DFT results

We ran HSE06-D3(BJ) on r2SCAN+rVV10 geometries on a van der Waals heterostructure of monolayer PtS2 on polar monolayer Ga2S3 (α-In2Se3 structure) (commensurate 1×1 on 1×1 cell with the polar layer strained, its dipole moment away from PtS2, contact on its octahedrally coordinated side) (remark: not checked against measurements) and found that its out-of-plane electrostatic potential difference Δφ, vacuum above minus below is -1.832 V.